compound  system  theory  remark  result
monoclinic zirconium dioxide  interstitial zirconium (Zrᵢ), charge +3, spin 1/2, about C1 symmetry, nucleus: Zr with 7 O at 2.01 to 2.26 Å, 2.96 Å from the atom with the most spin  DD-PBE0 on HSE06 geometries  -  N↑ − N↓ in the atom's Voronoi cell 0.027 electrons
scission of surface-bound CH₂C(C)CCHCHC into surface-bound CCHCHC and CH₂CC on Ru(0001)  -  r2SCAN+rVV10//rev-vdW-DF2  not checked against measurements  energy change of the surface reaction, each species adsorbed on its own -0.38 eV
an O vacancy holding two H in amorphous InGaZnO4 of low density (4.75 g/cm³)  mean over sites  HSE06  a learned potential made the glass; not checked against measurements  Ea,min of a single metal-to-metal H hop, q = 0 0.66 eV
gas-phase ion-pair formation e⁻ + CF3CH=CHF → CF3CHCF⁺ (rearranged) + H⁻ + e⁻  parent molecule: (E)-1,3,3,3-tetrafluoropropene  ωB97M-V//ωB97X-D3(BJ)  not checked against measurements  thermodynamic threshold energy at 0 K 10.95 eV